crystal, space group, case, method, remark, result
AuCuSn2(11-20) surface, "P-6m2, #187", 6.3 Å slab, DFT (r2SCAN), doubtful, D(E) averaged from about 0.2 eV below to about 0.2 eV above EF 0.392 states/eV per atom
Pd, -, "(10-10) film, about 9 Å thick", DFT-PBEsol, -, D(E) averaged from about 0.2 eV below to about 0.2 eV above EF 1.674 states/eV per atom
ε-FeSi-type NiSi(001) surface, -, 6.8 Å slab, DFT (r2SCAN), -, D(E) averaged from about 0.2 eV below to about 0.2 eV above EF 0.366 states/eV per atom
Ta3Nb2C5(010) surface, "Immm, #71", 6.7 Å slab, DFT-PBE, -, D(E) averaged from about 0.2 eV below to about 0.2 eV above EF 0.315 states/eV per atom
SrFe2As2, "I4/mmm, #139", -, DFT-PBE, doubtful, D(E) averaged from about 0.2 eV below to about 0.2 eV above EF 0.621 states/eV per atom
RuCo2, -, "(100) surface slab, approximately 9 Å in thickness, {10-12}-oriented with respect to the parent hexagonal axes", DFT (r2SCAN), -, D(E) averaged from about 0.2 eV below to about 0.2 eV above EF 1.168 states/eV per atom; spin polarization P close to the Fermi level -14.90 %; largest on-site spin moment 2.016 Bohr magnetons
TiPtSi2(100) surface, "Pmn21, #31", 6.0 Å slab, DFT-PBE, -, D(E) averaged from about 0.2 eV below to about 0.2 eV above EF 0.616 states/eV per atom
CoCuAl, F-43m, "(110) surface, 7.7 Å film", DFT (LDA), -, D(E) averaged from about 0.2 eV below to about 0.2 eV above EF 0.950 states/eV per atom; spin polarization P close to the Fermi level -64.76 %; largest on-site spin moment 1.562 Bohr magnetons